| formula | symmetry | functional | field gradient Vzz (Tl) [×10²¹ V/m²] | field gradient's asymmetry (Tl) | field gradient Vzz (Mn) [×10²¹ V/m²] | field gradient's asymmetry (Mn) | quadrupole coupling size (Mn) [MHz] | highest NQR line (Mn) [MHz] |
|---|---|---|---|---|---|---|---|---|
| TlMnInI4 | P21/m | r2SCAN+U+rVV10 | 8.18 | 0.47 | 1.42 | 0.24 | 11.4 | 3.37 |